Nb2Ni (space group Cmmm) (Cmmm order) was studied in optB86b-vdW (remark: doubtful: it includes the strain energy of another functional's geometry), where its energy per atom referenced to the Fmmm atomic arrangement equals 91.32 meV atom⁻¹.
Within TM, Cs2Ca2H2Cl3F (space group Cmme, #67) (remark: doubtful: it includes the strain energy of another functional's geometry) is found to have an energy per atom referenced to the Fmmm atomic arrangement of -0.601 meV atom⁻¹.
Within MACE-MPA-0 (machine-learned potential), W2Ru2Cu3Ni (space group Pmmm, #47) is found to have an energy per atom referenced to the Fmmm atomic arrangement of -2.580 meV atom⁻¹.